Calculated properties

Q: What does r2SCAN+rVV10 give for C17H15ClO3S (space group P-1)?
A: The conduction-band effective mass at 5° from [10−1] is 3.0 m_0, the effective electron mass along a direction 8° from [010] is 8.4 m_0 and the conduction-band effective mass at 22° from [1−11] is 42 m_0.

Q: What does DFT-r2SCAN give for TiLi2N2 (space group P-3m1)?
A: The in-plane (ab) electron effective mass is 0.67 m_0 and the electron effective mass along c is 2.4 m_0.

Q: What does r2SCAN+rVV10 give for indium dibromide (space group Pnna)?
A: The electron effective mass along the b axis is 0.63 m_0, the electron effective mass along a is 0.65 m_0 and the electron effective mass along c is 0.92 m_0.

Q: What does DFT-r2SCAN give for Sr2OCN2 (space group R-3m)?
A: The in-plane (ab) electron effective mass is 0.65 m_0 and the electron effective mass along c is 1.6 m_0.

Task: estimate the DFT-r2SCAN result for SnAg2F6 (space group P2_1/c).
Answer: electron effective mass m* along a direction tilted 4° from the reciprocal axis a* 0.52 m_0, electron effective mass along the b axis 0.56 m_0 and electron mass 4° off the c-axis 0.57 m_0

Task: estimate the r2SCAN+U result for CaSnVO5 (space group C2/c).
Answer: electron effective mass along the b axis 2.5 m_0 and electron effective mass along a 5.5 m_0

Q: What does r2SCAN+rVV10 give for stannous fluoride (space group C2/m)?
A: The conduction-band effective mass at 19° from [101] is 0.50 m_0, the effective electron mass m*e (∥ [10−1]) is 0.79 m_0 and the electron effective mass along the b axis is 1.1 m_0.

Task: estimate the r2SCAN+rVV10 result for InTl2I3 (space group Immm).
Answer: electron effective mass along a 0.30 m_0, electron effective mass along the b axis 0.31 m_0 and electron effective mass along c 0.31 m_0

Q: What does r2SCAN+rVV10 give for C10H10BrO5P (space group P-1)?
A: The electron effective mass m* along a direction tilted 7° from the reciprocal axis a* is 3.5 m_0 and the electron effective mass at 9° from the normal to the ab plane is 19 m_0.

Q: What does r2SCAN+U give for dicalcium ferrite (space group Ima2)?
A: The electron effective mass along c is 5.7 m_0.

Q: What does r2SCAN+rVV10 give for La2H2I3Cl (space group P3m1)?
A: The in-plane (ab) electron effective mass is 1.3 m_0.

Q: What does r2SCAN+U+rVV10 give for MnCsICl2 (space group R-3m)?
A: The in-plane (ab) electron effective mass is 2.3 m_0 and the electron effective mass along c is 20 m_0.

Q: What does r2SCAN+U give for ULi2Rb3Cl9 (space group P-3m1)?
A: The in-plane (ab) electron effective mass is 8.1 m_0 and the electron effective mass along c is 34 m_0.

Q: What does r2SCAN+rVV10 give for LuO(NO3) (space group Aem2)?
A: The electron effective mass along the b axis is 2.3 m_0, the electron effective mass along c is 3.5 m_0 and the electron effective mass along a is 3.7 m_0.

Task: estimate the r2SCAN+rVV10 result for TiHSeBr (space group R3m).
Answer: in-plane (ab) electron effective mass 2.0 m_0 and electron effective mass along c 0.92 m_0

Q: What does r2SCAN+rVV10 give for HgGdRbTe3 (space group Cmcm)?
A: The electron effective mass along a is 0.20 m_0, the electron effective mass along c is 0.36 m_0 and the electron effective mass along the b axis is 0.52 m_0.

Task: estimate the r2SCAN+rVV10 result for zirconium tungsten molybdate (space group P3m1).
Answer: in-plane (ab) electron effective mass 0.72 m_0 and electron effective mass along c 6.9 m_0

Task: estimate the DFT-r2SCAN result for Ac2O6S (space group C2/c).
Answer: electron effective mass m* along a direction tilted 6° from the reciprocal axis a* 0.44 m_0, electron mass 6° off the c-axis 0.47 m_0 and electron effective mass along the b axis 0.51 m_0

Task: estimate the r2SCAN+U result for manganese metasilicate (space group Pbcn).
Answer: electron effective mass along c 0.45 m_0, electron effective mass along the b axis 0.47 m_0 and electron effective mass along a 0.47 m_0

Task: estimate the DFT-r2SCAN result for Fe2KSe3 (space group Cmcm).
Answer: electron effective mass along c 3.9 m_0, electron effective mass along the b axis 5.3 m_0 and electron effective mass along a 5.6 m_0

Task: estimate the r2SCAN+rVV10 result for NbCs3PoS3 (space group R3m).
Answer: in-plane (ab) electron effective mass 1.7 m_0 and electron effective mass along c 1.0 m_0

Task: estimate the r2SCAN+U result for orthoferrite ytterbium ferrite (space group Pnma).
Answer: electron effective mass along a 42 m_0

Q: What does r2SCAN+U give for KCoAsO4 (space group R-3)?
A: The in-plane (ab) electron effective mass is 0.43 m_0 and the electron effective mass along c is 0.59 m_0.

Task: estimate the r2SCAN+rVV10 result for DyKSe2 (space group R-3m).
Answer: in-plane (ab) electron effective mass 0.45 m_0 and electron effective mass along c 0.71 m_0

Task: estimate the DFT-r2SCAN result for Na5KH6 (space group C2/m).
Answer: electron effective mass at 13° from the normal to the ab plane 0.33 m_0, electron effective mass at 13° from the a axis 0.60 m_0 and electron effective mass along the b axis 1.3 m_0

Q: What does DFT-r2SCAN give for FeLi4Po3O12 (space group P2)?
A: The effective electron mass m*e (∥ [101]) is 2.8 m_0.

Q: What does DFT-r2SCAN give for Fr3Mg2H7 (space group I4/mmm)?
A: The in-plane (ab) electron effective mass is 0.49 m_0 and the electron effective mass along c is 13 m_0.

Task: estimate the r2SCAN+U result for Ba4CaCu2Fe4F28 (space group C2).
Answer: electron effective mass along the b axis 24 m_0

Q: What does r2SCAN+rVV10 give for C12H9BrCl3NO (space group P-1)?
A: The electron effective mass at 7° from the normal to the ab plane is 11 m_0, the electron effective mass m* along a direction tilted 24° from the reciprocal axis a* is 23 m_0 and the effective electron mass along a direction 16° from [010] is 41 m_0.

Task: estimate the r2SCAN+U result for perovskite VCdO3.
Answer: electron effective mass along a 0.66 m_0, electron effective mass along c 1.2 m_0 and electron effective mass along the b axis 9.4 m_0

Q: What does r2SCAN+rVV10 give for BeK2SiSe4 (space group Fddd)?
A: The electron effective mass along a is 0.63 m_0, the electron effective mass along c is 1.9 m_0 and the electron effective mass along the b axis is 2.1 m_0.

Task: estimate the DFT-r2SCAN result for BaGaIrO6 (space group P312).
Answer: in-plane (ab) electron effective mass 17 m_0 and electron effective mass along c 42 m_0